Computed values

amorphous 3:1:1 indium-gallium-zinc oxide, O atom (bonded to 2 In, 1 Ga and 1 Zn; 2.53 Å from the defect) at an O vacancy holding one H (charge -1; as H on metal; the missing O was bonded to 2 In and 2 Zn; nearest metals Zn at 1.7 Å, In at 1.9 Å, Zn at 2.2 Å, In at 2.4 Å and Zn at 3.3 Å) | DFT (r2SCAN) (remark: not checked against measurements; a learned potential made the glass; it may ionize in a larger cell; metals trap two of the electrons, and in HSE06 such forms are almost never as stable as charge +1; without the cell's charged background, about 0.2 eV higher per unit of positive charge; with the core hole its sign may differ) | O 1s BE shift (initial state only) vs. mean O BE of the defect-free film 0.22 eV | ΔE_B(O 1s, initial state) with respect to the same site in the defect-free cell -0.26 eV
amorphous indium zinc oxide with an atomic In:Zn ratio of 2:1, O atom (bonded to 2 In and 2 Zn; to 3 In and 1 Zn without the defect; 2.08 Å from the defect) at an O vacancy (charge +2; the missing O was bonded to 2 In and 1 Zn; nearest metals Zn at 1.5 Å, In at 2.1 Å, Zn at 2.7 Å, In at 2.9 Å and Zn at 3.1 Å) | DFT (r2SCAN) (remark: not checked against measurements; a learned potential made the glass; without the cell's charged background, about 0.2 eV higher per unit of positive charge; with the core hole its sign may differ) | O 1s BE shift (initial state only) vs. mean O BE of the defect-free film -0.28 eV | ΔE_B(O 1s, initial state) with respect to the same site in the defect-free cell -0.12 eV